Calculated properties

According to PBE0@PBE, AuBr (P42/ncm) (+0.8% biaxial strain in the (001) plane) has a theoretical smallest direct gap of 3.197 eV. According to PBEsol, ScIn3O6 (R3) (remark: doubtful) has a hole mass (harmonic mean over directions) of 1.899 m_e. At the LDA level, ScPb3B3 (R3m) (remark: doubtful: it includes the strain energy of another functional's geometry) shows an energy of formation of 0.69 eV/atom. According to PET-OMat-S+D3(BJ) (machine-learned potential), the aluminum phosphide AlP (R-3m, No. 166) (in the unit cell of GaP) has an elastic constant C44 of 34.97 GPa, a Poisson's ratio (Hill average) of 0.292, a longitudinal speed of sound in a polycrystal of 7.719 km/s, a transverse speed of sound in a polycrystal of 4.181 km/s and an elastic Debye temperature of 509.0 K. Experiment gives unstrained AlP (F-43m) a Debye temperature of 687 K (300 K). At the MACE-MPA-0 (machine-learned potential) level, SnSi5C6 (P3m1, No. 156) (ε = +4.5% along [0001], all other strain components zero) shows an energy relative to the unstrained cell of 29.49 meV/atom and a uniaxial stress, positive in tension of 17.41 GPa. At the PBE level, the cadmium zinc oxide CdZn2O3 (P6_3mc, No. 186) shows an energy of formation of -1.25 eV/atom. At the HSE06@PBE level, the cadmium magnesium gallium oxide CdMgGa4O8 (F-43m, No. 216) shows a theoretical band gap of 3.88 eV. At the LDA level, Zr2SiGe (Pmn2_1, No. 31) shows a volume of 17.4 Å³/atom. According to PBEsol, CuAu-ordered Ga2PAs has a volume of 21.8 Å³/atom. At the HSE06@PBE level, RbGa3 intermetallic (I-4m2, No. 119) (-1.2% (100) biaxial strain) (remark: doubtful: the k-points may have missed a band edge, or a crossing of bands) shows a theoretical band gap of 0.51 eV. At the SCAN level, Se (P3_121, No. 152) shows a hole mass (harmonic mean over directions) of 0.258 m_e. When it is measured, the hole mass is 1.4 m_e (trigonal, density-of-states). At the LDA level, Sc2TaNbO8 (P2) (+1.2% uniaxial strain along [100]) shows an energy relative to the unstrained cell of 0.752 meV/atom and a uniaxial stress, positive in tension of 1.813 GPa. At the PBEsol level, a nanosheet of zirconium telluride ZrTe5 (both in-plane lattice constants changed by +2.4%) shows a theoretical band gap of 0.00 eV. At the PBEsol level, the yttrium chloride YCl3 (Pm-3m, No. 221) shows a bulk modulus of 39 GPa. According to SevenNet-l3i5 (machine-learned potential), Fe2PtPd3Ni2 (Pmm2) has a bulk modulus of 173 GPa. According to PBE, Fe2Sr3O5Cl2 (I4/mmm, No. 139) (in the unit cell of Sr3Fe2O5Br2) has a net moment of 0.70 μB/atom.